DFT results

compound & space group & system & theory & remark & result \\
\hline
Mg2Pb5Se7 & P-1 & neutral Mg interstitial, 28-atom cell, from the pure elements & GGA-PBEsol & - & E_f 1.02 eV \\
HgSbP(11-20) surface & P3m1, No. 156 & 3.8 Å thick film & N12-SX & - & computed minimum vertical band gap 1.382 eV \\
Co5Pt4 & - & (110) film, about 11 Å thick ({100} on the underlying cubic axes), with Ni for the outermost Co & HSE & - & work function 4.84 eV \\
tetragonal tungstia & P4/nmm, No. 129 & hafnium substitutional on tungsten (HfW), Hf doping level: 12.5% & r²SCAN & - & length of lattice vector a 5.383 angstrom; length of lattice vector c 3.940 angstrom; average distance from the dopant site to its 5 nearest neighbors 2.021 angstrom; relative change in volume per atom 2.357 % \\
BaPt2AsSb(010) surface & P21/m, No. 11 & 9.3 Å thick film & r²SCAN & - & average nearest-neighbor distance ⟨d_NN⟩ 2.713 angstrom; shortest interatomic distance 2.440 angstrom \\
In7P2As2Sb3 & Cm & - & HSEsol & - & computed occupied-unoccupied gap 0.000 eV \\
2H-vanadium(IV) selenide & P63/mmc, No. 194 & free-standing 2D crystal, 3-layer-thick film & HSE03 & - & largest on-site spin moment 1.345 Bohr magnetons \\
KSrSb & P63/mmc, No. 194 & - & HSE & doubtful: the step to a band edge, which was taken from another method's bands, may not hold here & computed width of the largest electronic gap close to E_F 0.977 eV; computed occupied-unoccupied gap 0.977 eV \\